{"compound": "ordered CdS0.75Te0.25", "space_group": "No. 6", "system": "thallium replacing cadmium (site 2 of 4), 1/16 substitution", "method": "DD-RSH-CAM", "calculated gap between the highest occupied and lowest unoccupied levels [eV]": 0.643, "total magnetization of the cell [μ_B]": 1, "largest on-site spin moment [μ_B]": 0.216}
{"compound": "Ga2 In4 Se3 Te3", "space_group": "No. 156", "system": "phosphorus replacing tellurium (site 3 of 3), 1/9 substitution", "method": "rVV10", "calculated gap between the highest occupied and lowest unoccupied levels [eV]": 0.000}
{"compound": "marcasite iron disulphide", "space_group": "No. 58", "system": "neutral native iron interstitial, supercell of 24 atoms", "method": "SCAN", "calculated gap between the highest occupied and lowest unoccupied levels [eV]": 0.000}
{"compound": "As2 In6 N3 P1", "space_group": "No. 8", "system": "oxygen replacing nitrogen (site 2 of 3), 1/9 substitution", "method": "hybrid DFT (HSE06)", "calculated gap between the highest occupied and lowest unoccupied levels [eV]": 0.000}
{"compound": "Sn2Si5Ge7", "space_group": "I-4m2", "system": "Sb substituting for Ge (site 1 of 4), 1 in 14", "method": "DFT (PBEsol)", "calculated gap between the highest occupied and lowest unoccupied levels [eV]": 0.000}
{"compound": "Mn1 O6 V2 Zr1", "space_group": "No. 146", "system": "neutral hydrogen interstitial defect, supercell of 40 atoms", "method": "hybrid DFT (HSE06)", "calculated gap between the highest occupied and lowest unoccupied levels [eV]": 0.904, "total magnetization of the cell [μ_B]": 3, "largest on-site spin moment [μ_B]": 4.330}
{"compound": "Hf4S3Se5", "space_group": "P3m1", "system": "Sb substituting for Se (site 4 of 5), 1 in 20", "method": "DFT (LDA)", "remark": "doubtful: the moment doesn't fit the electron count, so bands are partly filled on this k-mesh", "calculated gap between the highest occupied and lowest unoccupied levels [eV]": 0.000}
{"compound": "tavorite LiPVO4F", "system": "tin replacing phosphorus, 1/4 substitution", "method": "HISS", "calculated gap between the highest occupied and lowest unoccupied levels [eV]": 3.756, "total magnetization of the cell [μ_B]": 7, "largest on-site spin moment [μ_B]": 1.642}
{"compound": "La3SbO3", "space_group": "C2/m", "system": "Ge substituting for Sb, 25% Ge", "method": "hybrid DFT (HSE06)", "calculated gap between the highest occupied and lowest unoccupied levels [eV]": 0.000}
{"compound": "tetragonal dimagnesium titanate", "system": "arsenic replacing magnesium (6-fold site), 1/8 substitution", "method": "DFT (PBEsol)", "calculated gap between the highest occupied and lowest unoccupied levels [eV]": 0.000}
{"compound": "KBaVF6", "space_group": "P3m1", "system": "neutral F vacancy (site 1 of 2), 27-atom cell", "method": "hybrid DFT (HSE06)", "calculated gap between the highest occupied and lowest unoccupied levels [eV]": 0.177, "total magnetization of the cell [μ_B]": 7, "largest on-site spin moment [μ_B]": 2.234}
{"compound": "4H-tin(IV) sulfide", "system": "arsenic replacing tin, 1/8 substitution", "method": "hybrid DFT (HSE06)", "calculated gap between the highest occupied and lowest unoccupied levels [eV]": 0.000}
{"compound": "HfPt2O6", "space_group": "P-31m", "system": "neutral Hf interstitial, 27-atom cell", "method": "DFT (r2SCAN)", "remark": "doubtful", "calculated gap between the highest occupied and lowest unoccupied levels [eV]": 0.273}
{"compound": "Rb3 S2 Se2 Ta1", "space_group": "No. 42", "system": "arsenic replacing sulfur, with 25% arsenic", "method": "DSH", "calculated gap between the highest occupied and lowest unoccupied levels [eV]": 2.001, "total magnetization of the cell [μ_B]": 1, "largest on-site spin moment [μ_B]": 0.396}
{"compound": "ordered Hg0.375Zn0.625S0.75Se0.25", "space_group": "No. 156", "system": "aluminum replacing mercury (site 3 of 3), 1/9 substitution", "method": "vdW-DF-cx", "calculated gap between the highest occupied and lowest unoccupied levels [eV]": 0.000}
{"compound": "tetragonal lead titanium oxide", "system": "gallium replacing lead, with 25% gallium", "method": "mBJ", "calculated gap between the highest occupied and lowest unoccupied levels [eV]": 1.207}